Calculated properties

When Te-substituted GaAs (F-43m, 3.12% Te occupancy on the As site, 6.9×10²⁰ cm⁻³) (periodic neutral impurities, r2SCAN lattice of the undoped host, spin-orbit coupling neglected) is calculated with DFT (r2SCAN) (remark: the same calculation in HSE06 missed its lab check), the computed doping-induced band gap change between the host-like band edges is 0.029 eV.
We ran DFT (r2SCAN) on InGaZnO4 (R3m) containing 3.1×10²¹ cm⁻³ of Zr_In defects (25% of In sites) (Ga and Zn on separate crystal planes, periodically arranged neutral dopants, cell fixed to the undoped r2SCAN one, spin-orbit interaction omitted) (remark: the same calculation in HSE06 missed its lab check) and found that its computed doping-induced band gap change between the host-like band edges is 0.177 eV.